First-principles data

1. diamond cubic Si in Fd-3m, Al on Si's site next to Ga on Si's site, charge -1, spin 1/2, about C3v symmetry, nucleus: Ga with 3 Si at 2.37 Å and 1 Al at 2.60 Å, part of the defect and with the most spin: DD-PBE0 on HSE06 geometries net spin on the atom (in its Voronoi cell) 0.251 electrons